{"formula": "Si₂Ge≡Ge• centre near the SiO2/relaxed Si0.5Ge0.5(001) interface", "case": "1.4 Å into the Si0.5Ge0.5 from interface 1, total charge +1, reaction: Ge-H + H on an anion → bare Ge + H2", "xc": "r2SCAN", "remark": "one path at one site in one model; the reactants have a lower arrangement; the same calculation in HSE06 missed its lab check", "EIS relative to isolated DB⁰ + H2(g) + h⁺ at the Si0.5Ge0.5 VBM [eV]": 0.68}